Computed values

InAuRa2O4 (P4/mmm, no. 123), +0.75% equibiaxial strain in (110) by DFT-r2SCAN -> lowest optical phonon at the zone centre (negative if imaginary) 56.68 cm⁻¹
Y2O2Se (yttrium oxyselenide) (P-3m1, no. 164) by DFT-PBEsol -> volume 16.9 Å³/atom
SnAg4Pt (C2/m, no. 12) by GAM -> formation energy -0.09 eV/atom
MoV3 (Immm, no. 71) by PET-OMAD-S (machine-learned potential) -> formation energy -0.09 eV/atom
CdZnI4 (P2221, no. 17) by DFT-PBEsol -> lowest optical phonon at the zone centre (negative if imaginary) 22.07 cm⁻¹, mean electronic relative permittivity 4.492, long-wavelength refractive index (mean over directions) 2.119
MoTaSi2 (Pmm2, no. 25) by r2SCAN+rVV10 (remark: without LO-TO splitting) -> highest zone-center phonon frequency 422 cm-1
InScO3 (P63/mmc, no. 194) by MACE-MPA-0 (machine-learned potential) -> lowest optical phonon at the zone centre (negative if imaginary) -135.3 cm⁻¹
Ru3Ta2Hf (P4/mmm, no. 123) by MACE-MPA-0 (machine-learned potential) (remark: doubtful: the cell is unstable against strain in DFT) -> bulk modulus 194 GPa
ScSF (P4/nmm, no. 129), constrained to the YSF lattice by DFT-r2SCAN (remark: without LO-TO splitting) -> highest zone-center phonon frequency 315 cm-1
Mg3BN3 (magnesium boronitride) (P4/mmm, no. 123), initial space group P4/mmm by DFT-HSE06 (remark: doubtful) -> hole mass (harmonic mean over directions) 0.975 m_e
Nb3W5 (P-4m2, no. 115) by DFT-r2SCAN (remark: doubtful) -> density of states within about 0.2 eV of the Fermi level 0.763 states/eV per atom
InNi2PdCo (P3m1, no. 156) by AM05 -> net magnetic moment 0.54 μB/atom